r2SCAN+rVV10 run on methylated amorphous SiO2 (a model of SiOCH), with 2.8 Si-CH3 and 1.4 OH per nm², reaction O-H* + HfCp(NMe2)3 → O-Hf(C5H5)(NMe2)2* + HNMe2 (HfCp(NMe2)3 = (cyclopentadienyl)tris(dimethylamido)hafnium), 1.45 nm² cell (remark: one patch of a glass that a learned potential made; the slab may have a lower form) finished: length of the new Hf-O bond in the product = 1.99 angstrom